Simulation summary

LiNbO3-type MgSiO3
functional: PBE
remark: doubtful: it includes the strain energy of another functional's geometry
formation energy: -2.57 eV per atom
experimental value: MgSiO3 (enstatite, Pbca): formation enthalpy -1547.8 kJ/mol (298 K)

HfZr3C3N [R3m]
functional: PET-OMAD-S (machine-learned potential)
formation energy: -1.25 eV per atom